HSE06 predicts that Ir_Pt (next to 2 Ga and 10 Pt) in tetragonal Pt-Ga compound Pt8Ga [I4/mmm, no. 139] (on 1 of 24 sublattice sites) (remark: doubtful) has a substitutional energy of 0.51 eV.
PET-MAD-S 1.6 (machine-learned potential) predicts that Au_Zn in tetragonal Ti-W-Zn compound Ti3WZn2 [P4/mmm, no. 123] (on 1 of 8 sublattice sites) has a substitutional energy of -0.39 eV.
BEEF-vdW gives Zn substituting for Al (12-fold site) in Ti6Ni7Al16 [Fm-3m] (1 in 16) a substitutional energy of 0.61 eV.
r2SCAN predicts that Sn_In (site 1 of 3) in orthorhombic Sr-In compound Sr5In3 [Fmmm, no. 69] (on 1 of 12 sublattice sites) has a substitutional energy of -0.80 eV.
r2SCAN predicts that Cr_Zr in scheelite-type ZrSiO4 (on 1 of 8 sublattice sites) (remark: doubtful) has a substitutional energy of 7.68 eV.
PBEsol predicts that W_Ti in tetragonal Ti-Cu-Al compound TiCuAl6 [P4/mmm, no. 123] (on 1 of 4 sublattice sites) has a substitutional energy of 1.36 eV.
r2SCAN gives Ag_Cd in trigonal RaCd2Sb2 (radium cadmium antimonide) [P-3m1, no. 164] (on 1 of 12 sublattice sites) a substitutional energy of 0.82 eV.
LDA gives Zr_Ta (site 2 of 2) in rhombohedral Ta2WMoO11 (tantalum tungsten molybdenum oxide) [R3m, no. 160] (on 1 of 4 sublattice sites) (remark: doubtful: it includes the strain energy of another functional's geometry) a substitutional energy of 1.26 eV.